Simulation summary

HSE predicts that neutral As_{Zr} in As₂HfTi₂Zr (I4mm) (30-atom supercell, elemental reference states) (remark: doubtful: it includes the strain energy of another functional's geometry) has a defect formation energy of 3.70 eV.